[r²SCAN + spin-orbit coupling] calcium mercury oxide CaHgO2 (space group R-3m), electrons as charge carriers: Seebeck coefficient at 600 K (doping 1e+18 per cm³) = -706 μV/K, Seebeck coefficient at 600 K (doping 1e+19 per cm³) = -508 μV/K, Seebeck coefficient at 600 K (doping 1e+20 per cm³) = -313 μV/K, Seebeck coefficient at 600 K (doping 1e+21 per cm³) = -134 μV/K
[r²SCAN + spin-orbit coupling] CuSiAsS (space group R3m), holes (remark: The undoped crystal's own electrons and holes change the coefficient by 10 μV/K or more up to 10¹⁹ per cm³ at 600 K and up to 10²⁰ at 900 K, and the second set's often at heavier doping and lower temperature too. Those values, of which some even have their sign reversed, hang on the gap, and on giving electrons and holes the same relaxation time. r2SCAN usually makes a gap too narrow. HSE06 gives these bands a gap of 0.99 eV): Seebeck coefficient at 600 K (doping 1e+18 per cm³) = -105 μV/K, Seebeck coefficient at 600 K (doping 1e+19 per cm³) = 325 μV/K, Seebeck coefficient at 600 K (doping 1e+20 per cm³) = 233 μV/K, Seebeck coefficient at 600 K (doping 1e+21 per cm³) = 80 μV/K
[HSE06 + spin-orbit coupling] Pt2GeO6 (space group C2/m), electrons as charge carriers: Seebeck coefficient at 600 K (doping 1e+18 per cm³) = -606 μV/K, Seebeck coefficient at 600 K (doping 1e+19 per cm³) = -409 μV/K, Seebeck coefficient at 600 K (doping 1e+20 per cm³) = -222 μV/K, Seebeck coefficient at 600 K (doping 1e+21 per cm³) = -102 μV/K
[HSE06 + spin-orbit coupling] LaCO (space group C2/m), electrons as charge carriers: Seebeck coefficient at 600 K (doping 1e+18 per cm³) = -710 μV/K, Seebeck coefficient at 600 K (doping 1e+19 per cm³) = -511 μV/K, Seebeck coefficient at 600 K (doping 1e+20 per cm³) = -314 μV/K, Seebeck coefficient at 600 K (doping 1e+21 per cm³) = -131 μV/K